{"formula": "GaAl3N2P2", "sg": "#156", "case": "biaxially strained by -1.5% in the (11-20) plane", "xc": "HSE12", "computed band gap [eV]": 0.29}
{"formula": "In2NbSbO8", "sg": "P2", "xc": "GW (G0W0 from PBE)", "computed band gap [eV]": 4.03}